Simulation summary

[r2SCAN+rVV10] amorphous Al2O3 with 7.2 OH per nm², tricarbonyl(cycloheptatriene)molybdenum adsorbed on a full inhibitor layer of acetylacetone (enol) (bound by Hacac + OH* → C5H7O2* + H2O; 3.6 per nm²), 1.11 nm² cell (remark: one patch of a glass that a learned potential made; the slab has a lower form): minimum C(molecule)–H(inhibitor) distance = 2.63 Å, vertical position of the precursor's Mo atom relative to the topmost non-hydrogen atom of the unperturbed layer, positive above = 2.6 Å, net Bader charge on the adsorbed molecule = -0.02 e
[r2SCAN+rVV10] a-SiO2 with a surface OH coverage of 4.1 per nm², tetrakis(dimethylamido)titanium adsorbed on a full inhibitor layer of acetic acid (bound by AcOH + OH* → C2H3O2* + H2O; 3.4 per nm²), A = 1.45 nm² per cell (remark: one patch of a glass that a learned potential made; the slab has a lower form): minimum C(molecule)–H(inhibitor) distance = 2.58 Å, vertical position of the precursor's Ti atom relative to the topmost non-hydrogen atom of the unperturbed layer, positive above = 1.2 Å, net Bader charge on the adsorbed molecule = 0.04 e
[r2SCAN+rVV10] Ru(0001) (clean surface), methoxo(methyl)bis(methylcyclopentadienyl)hafnium adsorbed on a full inhibitor layer of acetic acid (bound by AcOH → C2H3O2* + ½ H2; 7.6 per nm²), less one molecule per cell,, A = 1.57 nm² per cell: minimum C(molecule)–H(inhibitor) distance = 2.55 Å, vertical position of the precursor's Hf atom relative to the topmost non-hydrogen atom of the unperturbed layer, positive above = 3.8 Å, net Bader charge on the adsorbed molecule = 0.01 e
[r2SCAN+rVV10] W(110) (clean surface), Mo(CO)6 adsorbed on a full inhibitor layer of octylphosphonic acid (bound by OctPO3H2 → PC8H18O3* + ½ H2; 5.4 per nm²), A = 1.48 nm² per cell: minimum C(molecule)–H(inhibitor) distance = 2.76 Å, vertical position of the precursor's Mo atom relative to the topmost non-hydrogen atom of the unperturbed layer, positive above = 2.2 Å, net Bader charge on the adsorbed molecule = -0.13 e
[r2SCAN+rVV10] amorphous Si3N4 surface with 4.3 NH2 nm⁻² and 4.3 NH nm⁻², (cyclopentadienyl)tris(dimethylamido)hafnium adsorbed on a full inhibitor layer of 2,2,6,6-tetramethyl-3,5-heptanedione (enol) (bound by Hthd + NH2* → C11H19O2* + NH3; 1.7 per nm²), less one molecule per cell,, A = 1.16 nm² per cell (remark: one patch of a glass that a learned potential made; the reference layer relaxed to a lower form; the slab has a lower form): minimum C(molecule)–H(inhibitor) distance = 2.56 Å, vertical position of the precursor's Hf atom relative to the topmost non-hydrogen atom of the unperturbed layer, positive above = 0.4 Å, net Bader charge on the adsorbed molecule = 0.00 e
[r2SCAN+rVV10] bare (100) face of TiN, tricarbonyl(1,3-cyclohexadiene)ruthenium adsorbed on a full inhibitor layer of butanal (bound by butanal → C4H7O* + ½ H2; 5.6 per nm²), less one molecule per cell,, A = 1.78 nm² per cell (remark: its electronic state is in doubt): minimum C(molecule)–H(inhibitor) distance = 2.49 Å, vertical position of the precursor's Ru atom relative to the topmost non-hydrogen atom of the unperturbed layer, positive above = 1.8 Å, net Bader charge on the adsorbed molecule = 0.00 e
[r2SCAN+rVV10] Mo(110) (clean surface), Mo(CO)6 adsorbed on a full inhibitor layer of HCOOH (bound by HCOOH → CHO2* + ½ H2; 7.2 per nm²), A = 1.54 nm² per cell: minimum C(molecule)–H(inhibitor) distance = 2.56 Å, vertical position of the precursor's Mo atom relative to the topmost non-hydrogen atom of the unperturbed layer, positive above = 4.2 Å, net Bader charge on the adsorbed molecule = -0.02 e